Q: What does B2GP-PLYP-D3(BJ)//ωB97X-D3(BJ) give for the gas-phase dissociative electron attachment e⁻ + TaCl(NMe2) → Ta(NMe2) + Cl⁻ (remark: not checked against measurements; a ground state's spin is unsure; spin-contaminated)?
A: The thermochemical threshold energy at 0 K is 1.54 eV.

Task: estimate the r²SCAN+rVV10 result for wurtzite AlN with Lu on 50% of the cation sites (stress-free, one quasi-random Al24Lu24N48 cell).
Answer: longitudinal sound speed along c at open circuit 5.60 km/s

Task: estimate the optB88-vdW//rev-vdW-DF2 result for the reaction CH2CHCH2* → CH2CCH2* + H* on Si-terminated NiSi2(111) (remark: the same calculation in rev-vdW-DF2 missed its lab check).
Answer: activation barrier from the adsorbed reactant 1.40 eV

Q: What does r²SCAN+rVV10 give for polar orthorhombic (Pca21) Hf0.5Zr0.5O2 with Ga on 9.38% of the cation sites and V on 9.38% of the cation sites (stress-free, one quasi-random Hf13Zr13Ga3V3O64 cell)?
A: The density is 7.644 g/cm³ and the effective polar phonon frequency is 258 cm-1.